Computed values

Crystal  Space group  Theory  Remark  Result
NaAgS  F-43m  MGGAC  -  direction-averaged hole mass m_h (harmonic mean) 0.469 mₑ
PbZn3Se4  P-43m  TM  doubtful: the gap is so narrow that the bands may be inverted  m_e* 0.24 mₑ
Ga3AlN3As  P3m1  DFT-PBEsol  -  density of states N(E) averaged over approximately E_F ± 0.2 eV 0.132 states/eV per atom
ordered Rb0.5Na0.5MgP  P4mm  DFT-PBEsol  -  m_e* 0.19 mₑ